First-principles data

Task: estimate the SOGGA result for Hf3Ta3In2 (I4mm).
Answer: density of states within about 0.2 eV of the Fermi level 0.720 states/eV per atom

Q: What does HSE06 hybrid DFT give for Al₃BPSb₃ (No. 160)?
A: The density of states within about 0.2 eV of the Fermi level is 0.064 states/eV per atom.

Q: What does vdW-DF-cx give for Au₂CTi₂ (No. 166)?
A: The density of states within about 0.2 eV of the Fermi level is 0.452 states/eV per atom.

Task: estimate the OFR2 result for Ba₂NiO₆Pt (No. 225).
Answer: density of states within about 0.2 eV of the Fermi level 0.534 states/eV per atom, spin polarisation near the Fermi level -76.70 % and largest spin moment on one atom 1.660 μB

Q: What does GFN1-xTB (tight binding) give for a two-dimensional (2D) nanosheet of MoNbS₄ (biaxially strained in plane by +4%)?
A: The density of states within about 0.2 eV of the Fermi level is 1.057 states/eV per atom, the energy relative to the unstrained cell is 27.52 meV/atom and the mean in-plane stress, positive in tension is 3.182 N/m.

Task: estimate the DFT (PBEsol) result for FeNi₃PdTi₃ (No. 99) (same cell size and shape as Mn₃FePdNi₃).
Answer: density of states within about 0.2 eV of the Fermi level 1.228 states/eV per atom, spin polarisation near the Fermi level -12.45 % and largest spin moment on one atom 2.759 μB

Q: What does WC give for SSb₃Y₄ (No. 25) (same cell size and shape as Y₄Sb₃Se)?
A: The density of states within about 0.2 eV of the Fermi level is 0.367 states/eV per atom.

Task: estimate the TM result for URhAl (P-62m) (+0.75% uniaxial strain along [0001]).
Answer: density of states within about 0.2 eV of the Fermi level 1.220 states/eV per atom, spin polarisation near the Fermi level 42.38 % and largest spin moment on one atom 1.913 μB
When unstrained URhAl (ZrNiAl type, P-62m) is measured, the ordered moment is 0.94 μB (for U, polarized neutron diffraction).

Q: What does rev-vdW-DF2 give for Mo₂S₃Se₃Ta (No. 8)?
A: The density of states within about 0.2 eV of the Fermi level is 0.248 states/eV per atom.

Q: What does DFT (PBEsol) give for Pb₅Pt₂ (No. 166)?
A: The density of states within about 0.2 eV of the Fermi level is 0.499 states/eV per atom, the shear modulus (Hill average) is 17.17 GPa, the Young's modulus (Hill average) is 47.62 GPa, the elastic constant C11 is 95.48 GPa, the elastic constant C12 is 59.74 GPa and the elastic constant C13 is 61.29 GPa.

Q: What does TM give for Au₃Cr (No. 221) ((001) biaxial strain, ε = -1%)?
A: The density of states within about 0.2 eV of the Fermi level is 0.449 states/eV per atom, the mean Fermi velocity is 5.140 10⁵ m/s, the spin polarisation near the Fermi level is 3.24 % and the largest spin moment on one atom is 3.785 μB.

Task: estimate the DFT (PBEsol) result for Al₂B₂CrNb₃ (No. 156).
Answer: density of states within about 0.2 eV of the Fermi level 0.455 states/eV per atom, shear modulus (Hill average) 107.4 GPa, Young's modulus (Hill average) 265.0 GPa, elastic constant C11 294.8 GPa, elastic constant C12 91.37 GPa and elastic constant C13 116.3 GPa

Task: estimate the HSE06 hybrid DFT result for Co₂WZn (No. 123).
Answer: density of states within about 0.2 eV of the Fermi level 0.454 states/eV per atom, mean Fermi velocity 6.376 10⁵ m/s, shear modulus (Hill average) 124.7 GPa, Young's modulus (Hill average) 316.6 GPa, elastic constant C11 429.3 GPa and elastic constant C12 122.6 GPa

Q: What does OFR2 give for MgCrH6 (R-3)?
A: The density of states within about 0.2 eV of the Fermi level is 0.102 states/eV per atom, the spin polarisation near the Fermi level is 24.27 % and the largest spin moment on one atom is 2.539 μB.

Q: What does DFT (PBEsol) give for Se₆TaTi₂ (No. 12)?
A: The density of states within about 0.2 eV of the Fermi level is 0.432 states/eV per atom.

Q: What does HSE06 hybrid DFT give for Ir₅Ru₄ (No. 139)?
A: The density of states within about 0.2 eV of the Fermi level is 0.691 states/eV per atom, the shear modulus (Hill average) is 267.1 GPa, the Young's modulus (Hill average) is 650.4 GPa, the elastic constant C11 is 764.9 GPa, the elastic constant C12 is 141.6 GPa and the elastic constant C13 is 246.2 GPa.

Task: estimate the DFT (PBEsol) result for MoNb₅ (No. 123) (shear strain of +1.8% between the [001] and [110] directions).
Answer: density of states within about 0.2 eV of the Fermi level 1.153 states/eV per atom, energy relative to the unstrained cell 0.615 meV/atom and shear stress 0.647 GPa

Task: estimate the OFR2 result for La₃MgO (No. 221) (uniaxially strained by +2% along [001]).
Answer: density of states within about 0.2 eV of the Fermi level 0.796 states/eV per atom

Task: estimate the DFT (PBEsol) result for CrMo₂N (No. 194).
Answer: density of states within about 0.2 eV of the Fermi level 1.067 states/eV per atom, spin polarisation near the Fermi level -12.23 % and largest spin moment on one atom 1.000 μB

Q: What does r2SCAN meta-GGA give for Cu₅Ni (No. 155)?
A: The density of states within about 0.2 eV of the Fermi level is 0.412 states/eV per atom.

Q: What does r2SCAN meta-GGA give for Co₂S₃Se₃V₂ (No. 6)?
A: The density of states within about 0.2 eV of the Fermi level is 0.469 states/eV per atom.

Task: estimate the WC result for Ni3Co4Ga (P4/mmm).
Answer: density of states within about 0.2 eV of the Fermi level 1.209 states/eV per atom, spin polarisation near the Fermi level -63.67 % and largest spin moment on one atom 1.534 μB

Q: What does DFT (PBEsol) give for Ta2Fe3Co (R-3m) (spins 120° order)?
A: The density of states within about 0.2 eV of the Fermi level is 1.454 states/eV per atom, the largest spin moment on one atom is 0.517 μB and the energy relative to the parallel start is 43.23 meV per Fe atom.

Task: estimate the vdW-DF-cx result for Al₂Mg₆Sr (No. 123) ((001) biaxial strain, ε = +0.75%).
Answer: density of states within about 0.2 eV of the Fermi level 0.389 states/eV per atom, energy relative to the unstrained cell 0.428 meV/atom and mean in-plane stress, positive in tension 0.395 GPa